DFT results

Compound & Space group & Case & Method & Result \\
\hline
alpha-cesium chloride & - & (110) face, 8.6 Å slab & DFT-PBEsol & mean distance to the nearest neighbour 3.483 Å; distance between the film's outermost nuclei 5.659 Å; shortest distance between two atoms 3.482 Å \\
CdHf$_2$ & I4/mmm & (001) face, 13.7 Å slab & DFT-PBE & mean distance to the nearest neighbour 3.075 Å; distance between the film's outermost nuclei 11.15 Å; shortest distance between two atoms 3.050 Å \\
AuPtBa$_2$As$_2$ & P$\bar{6}$m2 & (11$\bar{2}$0) face, 8.9 Å slab & DFT-PBE & mean distance to the nearest neighbour 2.742 Å; distance between the film's outermost nuclei 7.077 Å; shortest distance between two atoms 2.433 Å \\
AlBN$_2$ & Pmc2$_1$ & (010) face, 15.1 Å slab & DFT-r2SCAN & mean distance to the nearest neighbour 1.657 Å; distance between the film's outermost nuclei 13.13 Å; shortest distance between two atoms 1.557 Å \\
RhSn & P213 & (001) surface, 5.1 Å film & DFT (LDA) & mean distance to the nearest neighbour 2.604 Å; distance between the film's outermost nuclei 3.430 Å; shortest distance between two atoms 2.565 Å \\
wurtzite magnesium telluride & - & (11$\bar{2}$0) face, 16.0 Å slab & DFT-PBEsol & mean distance to the nearest neighbour 2.758 Å; distance between the film's outermost nuclei 14.06 Å; shortest distance between two atoms 2.713 Å \\
Ni$_2$Ge$_3$ & P$\bar{3}$m1 & (10$\bar{1}$0) face, 10.5 Å slab & DFT-PBE & mean distance to the nearest neighbour 2.383 Å; distance between the film's outermost nuclei 9.270 Å; shortest distance between two atoms 2.269 Å \\
fergusonite lutetium tantalate & C2/c & (010) face, 10.9 Å slab & DFT-PBE & mean distance to the nearest neighbour 1.930 Å; distance between the film's outermost nuclei 10.11 Å; shortest distance between two atoms 1.859 Å \\
MgCdTe2 & R3m & (11-20) surface, 7.0 Å film & DFT-PBE & mean distance to the nearest neighbour 2.785 Å; distance between the film's outermost nuclei 5.060 Å; shortest distance between two atoms 2.755 Å \\
indium(III) bromide & C2/m & two-dimensional structure, 1-layer-thick film & r2SCAN+D3(BJ) & mean distance to the nearest neighbour 2.694 Å; height between the outermost atoms 3.112 Å; lattice constant a 6.761 Å \\
TaHfTe$_4$ & P2/m & two-dimensional structure, 1-layer-thick film & PBE+D3(BJ) & mean distance to the nearest neighbour 2.819 Å; height between the outermost atoms 3.664 Å; lattice constant a 3.759 Å; lattice constant b 6.524 Å \\
chalcopyrite-type zinc tin antimonide & - & (110) face, 6.6 Å slab & DFT (LDA) & mean distance to the nearest neighbour 2.647 Å; distance between the film's outermost nuclei 4.921 Å; shortest distance between two atoms 2.590 Å \\
Hf2TiC3 & P-3m1 & (10-10) surface, 5.5 Å film & DFT-PBEsol & mean distance to the nearest neighbour 2.075 Å; distance between the film's outermost nuclei 4.190 Å; shortest distance between two atoms 1.991 Å \\
CuPt-ordered In$_{0.5}$Ga$_{0.5}$As & R3m & (11$\bar{2}$0) face, 8.4 Å slab & DFT-PBE & mean distance to the nearest neighbour 2.524 Å; distance between the film's outermost nuclei 7.160 Å; shortest distance between two atoms 2.467 Å \\
FeB-type hafnium monosilicide & - & (100) face, 3.4 Å slab & DFT-PBEsol & mean distance to the nearest neighbour 2.531 Å; distance between the film's outermost nuclei 1.929 Å; shortest distance between two atoms 2.465 Å \\
Zn$_2$CuNi & P4/mmm & (110) face, 7.7 Å slab & DFT-PBE & mean distance to the nearest neighbour 2.499 Å; distance between the film's outermost nuclei 5.922 Å; shortest distance between two atoms 2.433 Å \\
Ga3Al2P5 & R3m & (11-20) surface, 7.7 Å film & DFT-PBEsol & mean distance to the nearest neighbour 2.332 Å; distance between the film's outermost nuclei 6.235 Å; shortest distance between two atoms 2.319 Å \\
fluorite-type purple plague & - & (110) face, 10.7 Å slab & DFT-PBE & mean distance to the nearest neighbour 2.611 Å; distance between the film's outermost nuclei 8.602 Å; shortest distance between two atoms 2.595 Å \\
cadmium pyrovanadate & C2/m & (110) face, 16.3 Å slab & DFT-PBEsol & mean distance to the nearest neighbour 1.803 Å; distance between the film's outermost nuclei 15.39 Å; shortest distance between two atoms 1.694 Å \\
ordered Cd$_{0.5}$Zn$_{0.5}$ & P$\bar{6}$m2 & (11$\bar{2}$0) face, 10.2 Å slab & DFT-PBE & mean distance to the nearest neighbour 2.789 Å; distance between the film's outermost nuclei 9.589 Å; shortest distance between two atoms 2.672 Å \\
GdKOSe & R3m & (11$\bar{2}$0) face, 3.8 Å slab & DFT-PBE & mean distance to the nearest neighbour 2.467 Å; distance between the film's outermost nuclei 2.813 Å; shortest distance between two atoms 2.098 Å \\
NiPdGe$_2$ & Pmn2$_1$ & (100) face, 5.3 Å slab & DFT-r2SCAN & mean distance to the nearest neighbour 2.358 Å; distance between the film's outermost nuclei 3.535 Å; shortest distance between two atoms 2.302 Å \\
rock-salt calcium oxide & - & (001) face, 19.4 Å slab & DFT-PBE & mean distance to the nearest neighbour 2.395 Å; distance between the film's outermost nuclei 16.88 Å; shortest distance between two atoms 2.367 Å \\
Ag & - & (111) film, about 9 Å thick, with Cu for the outermost Ag & DFT-PBEsol & mean distance to the nearest neighbour 2.643 Å; height between the outermost atoms 6.451 Å; distance from a replaced site to the nearest atom of the rest of the film 2.643 Å \\
(010) SnHfZn2O6 surface & P21/c & 5.4 Å thin film & DFT-PBEsol & mean distance to the nearest neighbour 1.941 Å; distance between the film's outermost nuclei 5.307 Å; shortest distance between two atoms 1.869 Å \\
SnCu$_2$Ag & Cmcm & (001) face, 4.4 Å slab & DFT-PBEsol & mean distance to the nearest neighbour 2.630 Å; distance between the film's outermost nuclei 2.609 Å; shortest distance between two atoms 2.553 Å \\
RuRh & R-3m & (11-20) surface, 6.7 Å film & DFT-PBEsol & mean distance to the nearest neighbour 2.545 Å; distance between the film's outermost nuclei 5.143 Å; shortest distance between two atoms 2.495 Å \\
ScSbSe$_2$Te & R3m & two-dimensional structure, 2-layer stack & PBE+D3(BJ) & mean distance to the nearest neighbour 2.798 Å; height between the outermost atoms 16.34 Å; mean spacing of the layers 9.662 Å \\
rutile chromium dioxide & P4$_2$/mnm & (100) face, 8.8 Å slab & DFT-PBEsol & mean distance to the nearest neighbour 1.822 Å; distance between the film's outermost nuclei 8.387 Å; shortest distance between two atoms 1.760 Å \\
BiSbSeTe$_2$ & Cm & (010) face, 6.4 Å slab & DFT-PBE & mean distance to the nearest neighbour 2.819 Å; distance between the film's outermost nuclei 6.945 Å; shortest distance between two atoms 2.591 Å \\
carbon & Fmmm & two-dimensional structure, 1-layer-thick film & rev-vdW-DF2 & mean distance to the nearest neighbour 1.423 Å; height between the outermost atoms 0.000 Å; lattice constant a 2.465 Å \\
Ni$_2$Pd & C2/c & (001) face, 6.3 Å slab & DFT-PBEsol & mean distance to the nearest neighbour 2.486 Å; distance between the film's outermost nuclei 4.329 Å; shortest distance between two atoms 2.467 Å \\